SnSiGe2O8 (#44) was studied in MACE-MPA-0+D3(BJ) (machine-learned potential), where its shear modulus (Hill average) equals 125.5 GPa, its Young's modulus (Hill average) equals 317.6 GPa, its highest zone-centre vibration of the computed cell equals 855.4 cm⁻¹, its energy of mixing from SiGeO4 and SnGeO4 in the I41md structure equals 40.09 meV/atom, its Poisson's ratio (Hill average) equals 0.265 and its longitudinal speed of sound in a polycrystal equals 8.148 km/s.